{"formula": "interstitial H near the interface of nitrided SiO2 on 4H-SiC(11-20)", "case": "6.8 Å into the 4H-SiC from interface 2, bonded to 1 C at charge +1, bonded to 4 Si at charge -1", "xc": "HSE06 hybrid DFT", "remark": "one site in one model; a metastable level; this method missed its lab check; includes rebonding", "E_vert(0 → +1) − EV in 4H-SiC [eV]": -0.19, "lattice relaxation energy following the vertical 0 → +1 transition [eV]": 2.57, "ΔQ = (Σ mi ΔR_i²)^½ between charge states +1 and 0 [amu^½ Å]": 1.8}